First-principles data

* cubic HoNi4Ge12 [Im-3]: DFT (PBE) cell volume per atom 17.3 Å3/atom
* orthorhombic CoNiB [Ima2], -1% biaxial strain in the (001) plane: MACE-MPA-0 (machine-learned potential) cell volume per atom 8.6 Å3/atom